At the LAK on r2SCAN geometries level, an O atom (neighbours Ga at 1.90 Å (which has 3 O), Zn at 1.95 Å (4 O), Zn at 2.00 Å (4 O), Zn at 2.05 Å (4 O); 2.84 Å from the defect) at an O vacancy (charge +1; the missing O was bonded to 1 Ga and 3 Zn; nearest metals Ga at 1.9 Å, Zn at 2.1 Å, Zn at 2.8 Å, Zn at 3.1 Å and Ga at 3.3 Å) in amorphous InGaZnO4 (cooled at 3 K/ps) (remark: not checked against measurements; a learned potential made the glass; it may ionize in a larger cell; this form is never the stable one in HSE06) shows an isotropic ¹⁷O hyperfine coupling of -67.0 MHz, a principal ¹⁷O hyperfine value (smallest in size) of -55.3 MHz, a principal ¹⁷O hyperfine value (middle in size) of -55.5 MHz and a principal ¹⁷O hyperfine value (largest in size) of -90.2 MHz.